With GGA-PBEsol, we obtain for MgAlSiN3 (P21) a bulk modulus B0 of 186 GPa.